DFT results

r2SCAN+rVV10 predicts that a freestanding (110)-oriented rutile SnO₂ (P42/mnm) film 6 cation layers thick (2×1 cell, bare, 1 Zn on Sn sites and 1 O vacancy per 43 Å² cell, dopants in the middle layers) (remark: not checked against measurements) has a mean CN_eff(Zn) of 5.0, a mean Zn–ligand bond length of 2.013 Å, an average Bader charge of Zn of 1.37 e, a shortest Zn–V_O distance of 2.22 Å and an average bond vector change in regions remote from the dopants of 0.04 Å.